solid Lu(C14H26NO2)3 (C14H26NO2 has SMILES COCCN=C(C=C([O-])C(C)(C)C)C(C)(C)C), molecular crystal, SG P21/c, 4 f.u./primitive cell, hypothetical packing modeled on the Er analog by PBE0-D4//rev-vdW-DF2 (remark: the same calculation in rev-vdW-DF2 missed its lab check on differences between like compounds) -> static-lattice sublimation energy 150.8 kJ mol⁻¹, Δ_subH at 298 K (approximated by static Δ_subE − 2RT) 145.9 kJ mol⁻¹, D4 vdW part of the vibrationless sublimation energy 186.2 kJ mol⁻¹
BiBr₃(s) → BiBr₃(g), layered form in space group C2/m, primitive cell containing 2 formula units by r2SCAN-D4//rev-vdW-DF2 (remark: the same calculation in rev-vdW-DF2 missed its lab check on differences between like compounds) -> static-lattice sublimation energy 125.9 kJ mol⁻¹, enthalpy change on sublimation at 298 K 121.1 kJ mol⁻¹, D4 vdW part of the vibrationless sublimation energy 34.5 kJ mol⁻¹
solid Re(C10H8N)(CO)3 (C10H8N has SMILES C1=C[N-]C(=C2C=CC=C2)C=C1), molecular crystal, sp. gr. P21/c, Z(primitive) = 4 by rev-vdW-DF2 (remark: this method missed its lab check on differences between like compounds; this functional's sublimation energies depend on the pseudopotentials) -> static-lattice sublimation energy 121.5 kJ mol⁻¹, enthalpy change on sublimation at 298 K 115.8 kJ mol⁻¹, energy required to separate the crystal into isolated molecules frozen at their crystal geometry 126.1 kJ mol⁻¹, energy change upon gas-phase geometry optimization of a molecule extracted from the crystal -4.6 kJ mol⁻¹
crystalline Fe(hfac)2, molecular crystal, sp. gr. C2/c, Z_prim = 4, one ordered configuration of the disordered crystal by PBE0-D4//rev-vdW-DF2 (remark: the same calculation in rev-vdW-DF2 missed its lab check on differences between like compounds) -> static-lattice sublimation energy 102.4 kJ mol⁻¹, Δ_subH at 298 K (approximated by static Δ_subE − 2RT) 97.5 kJ mol⁻¹, D4 vdW part of the vibrationless sublimation energy 112.8 kJ mol⁻¹
sublimation In2(C5H9O2)2(C4H9)4(s) → In2(C5H9O2)2(C4H9)4(g) (C5H9O2 has SMILES [O-]CC1CCCO1, C4H9 has SMILES [CH2-]C(C)C), molecular crystal, SG P1̄, 1 f.u./primitive cell, hypothetical structure modeled on the Al analog by r2SCAN+rVV10//rev-vdW-DF2 (remark: the same calculation in rev-vdW-DF2 missed its lab check on differences between like compounds) -> static-lattice sublimation energy 174.2 kJ mol⁻¹, enthalpy change on sublimation at 298 K 171.4 kJ mol⁻¹
solid Sm(C2H12B2N)3(thf) (C2H12B2N has SMILES [BH3-][N+]([BH3-])(C)C), molecular crystal, space group Pca21, 8 formula units per primitive cell by PBE0-D4//rev-vdW-DF2 (remark: the same calculation in rev-vdW-DF2 missed its lab check on differences between like compounds) -> static-lattice sublimation energy 116.1 kJ mol⁻¹, Δ_subH at 298 K (approximated by static Δ_subE − 2RT) 111.1 kJ mol⁻¹, D4 vdW part of the vibrationless sublimation energy 122.7 kJ mol⁻¹
HgI₂ sublimation as Hg₂I₄ vapor (2 formula units per gas molecule), layered form in space group P42/nmc, primitive cell containing 2 formula units by r2SCAN-D4//rev-vdW-DF2 (remark: the same calculation in rev-vdW-DF2 missed its lab check on differences between like compounds; the volume may be wrong, to judge by measurements) -> static-lattice sublimation energy 130.9 kJ mol⁻¹, enthalpy change on sublimation at 298 K 125.9 kJ mol⁻¹
sublimation Cd2(C12H28NP2Se2)2(Me)2(s) → Cd2(C12H28NP2Se2)2(Me)2(g) (C12H28NP2Se2 has SMILES CC(C)P(=[Se])(N=P([Se-])(C(C)C)C(C)C)C(C)C), molecular crystal, SG P1̄, 1 f.u./primitive cell by rev-vdW-DF2 (remark: this method missed its lab check on differences between like compounds; this functional's sublimation energies depend on the pseudopotentials) -> static-lattice sublimation energy 244.0 kJ mol⁻¹, enthalpy change on sublimation at 298 K 241.0 kJ mol⁻¹, energy required to separate the crystal into isolated molecules frozen at their crystal geometry 253.5 kJ mol⁻¹, energy change upon gas-phase geometry optimization of a molecule extracted from the crystal -9.5 kJ mol⁻¹
solid Al(C9H15N2)2(Me) (C9H15N2 has SMILES CC(C)(C)NCc1ccc[n-]1), molecular crystal, sp. gr. P21/c, Z(primitive) = 8 by r2SCAN-D4//rev-vdW-DF2 (remark: the same calculation in rev-vdW-DF2 missed its lab check on differences between like compounds) -> static-lattice sublimation energy 124.6 kJ mol⁻¹, Δ_subH at 298 K (approximated by static Δ_subE − 2RT) 119.6 kJ mol⁻¹, D4 vdW part of the vibrationless sublimation energy 80.1 kJ mol⁻¹
solid Fe2(C3H6Se2)(CO)6 (C3H6Se2 has SMILES [Se-]CCC[Se-]), molecular crystal, space group P21, 2 formula units per primitive cell, an ordered model of a disordered crystal by r2SCAN+rVV10//rev-vdW-DF2 (remark: the same calculation in rev-vdW-DF2 missed its lab check on differences between like compounds) -> static-lattice sublimation energy 114.8 kJ mol⁻¹, enthalpy change on sublimation at 298 K 110.2 kJ mol⁻¹
sublimation Al3(C5Me5)3H6(s) → Al3(C5Me5)3H6(g), molecular crystal, orthorhombic Pna2_1, primitive cell with 4 formula units by rev-vdW-DF2 (remark: this method missed its lab check on differences between like compounds; this functional's sublimation energies depend on the pseudopotentials) -> static-lattice sublimation energy 174.2 kJ mol⁻¹, Δ_subH at 298 K (approximated by static Δ_subE − 2RT) 169.2 kJ mol⁻¹, energy required to separate the crystal into isolated molecules frozen at their crystal geometry 188.3 kJ mol⁻¹, energy change upon gas-phase geometry optimization of a molecule extracted from the crystal -14.1 kJ mol⁻¹
sublimation 1/2 Al2(C7H16NO)2(tBu)4(s) → AlC15H34NO(g) (C7H16NO has SMILES CC(C)(C)NCCC[O-]), hypothetical molecular solid isotypic with the gallium analogue, ordered approximant of a disordered crystal, C2/c, Z(primitive) = 4 by r2SCAN+rVV10//rev-vdW-DF2 (remark: the same calculation in rev-vdW-DF2 missed its lab check on differences between like compounds) -> static-lattice sublimation energy 132.3 kJ mol⁻¹, Δ_subH at 298 K (approximated by static Δ_subE − 2RT) 127.3 kJ mol⁻¹
solid Zr(C8H14NO2)2(NEt2)2 (C8H14NO2 has SMILES COCCN=C(C)C=C(C)[O-]), molecular crystal, sp. gr. P21/c, Z(primitive) = 4 by r2SCAN-D4//rev-vdW-DF2 (remark: the same calculation in rev-vdW-DF2 missed its lab check on differences between like compounds) -> static-lattice sublimation energy 138.3 kJ mol⁻¹, Δ_subH at 298 K (approximated by static Δ_subE − 2RT) 133.4 kJ mol⁻¹, D4 vdW part of the vibrationless sublimation energy 98.7 kJ mol⁻¹